Calculated properties

crystal  case  functional  remark  interatomic distance between bonded Pt and O atoms [angstrom]  smallest bond length d(Pt–Pt) [angstrom]  length of the longest platinum–platinum bond [angstrom]  Pt–Ru(ads) bond length [angstrom]
Pt(111)-(2×2) with 0.25 ML of O in fcc sites  surface Pt atom (bonded to O and 9 Pt, and to Ru of the adsorbate; 1.1 Å below the adsorbate-free surface's top heavy atom) beside the adsorbed product of the step Ru(dmbd)(CO)3 → C9H9O3Ru* + H* (Ru(dmbd)(CO)3 dissociates at a C-H bond of one of the diene's methyls; dmbd = 2,3-dimethylbutadiene), θ = 0.94 nm⁻²  r²SCAN+rVV10  the program warned about the relaxation's electronic state; the product may have lower forms  2.03  2.69  3.01  2.86